At the r²SCAN level, LaMg9Al3 in C2/m shows a mean Bader basin volume (La) of 28.7 Å³, a mean Bader basin volume (Mg) of 11.2 Å³ and a mean Bader basin volume (Al) of 49.9 Å³. According to r²SCAN+rVV10, triclinic C11H16Cu3N6OS3 in P-1 has a net moment of 0.00 μB per atom. At the r²SCAN level, tetragonal iron cobalt gallium nitride FeCo2GaN in P4/mmm shows a volume of 10.5 Å³ per atom. At the r²SCAN level, tetragonal calcium rhodium arsenide CaRh4As2 in P4_2/mnm shows a nearest neighbours (Rh–As) of 2.48 Å and a nearest neighbours (Ca–As) of 2.94 Å. At the r²SCAN level, trigonal actinium ruthenium thallium hydride AcRuTlH6 in P3m1 shows an electrons per atom (filled shells, Tl 6s) of 1.6, a band centre from the valence band top (filled shells, Tl 6s) of -4.79 eV, an electrons per atom (filled shells, Tl 6p) of 1.2, a band centre from the valence band top (filled shells, Tl 6p) of -3.58 eV, an electrons per atom (filled shells, H 1s) of 1.1 and a band centre from the valence band top (filled shells, H 1s) of -3.93 eV. At the r²SCAN level, cubic magnesium chromium selenide MgCr4Se8 in F-43m shows a states at the Fermi level per eV per atom of its element (Cr 3d) of 0.16 and a states at the Fermi level per eV per atom of its element (Se 4p) of 0.17. According to r²SCAN, tetragonal RbAg2PO4 in I-42m has a hole mass (in the ab plane) of 1.3 m_e and a hole mass (along c) of 1.6 m_e. At the r²SCAN level, Ni2In-type MnPtGa shows an interband ε2 (0.5 eV) of 46, an interband ε2 (0.75 eV) of 19, an interband ε2 (1 eV) of 13, an interband ε2 (1.25 eV) of 11, an interband ε2 (1.5 eV) of 13 and an interband ε2 (2 eV) of 14.